At the GW (G0W0 from HSE06) level, monoclinic In3Ga2As2Sb3 (C2) shows a theoretical band gap E_g of 0.6 eV.
According to r2SCAN+rVV10, InBi4Se7 (P-3m1) has a mean atomic volume of 28 A^3/atom.